Computed values

When Sr4SbPBr2 [I-4m2] is calculated with WC (remark: doubtful: it includes the strain energy of another functional's geometry), the mixing enthalpy with respect to I41/amd Sr2SbBr and I41/amd Sr2PBr is 13.22 meV atom⁻¹.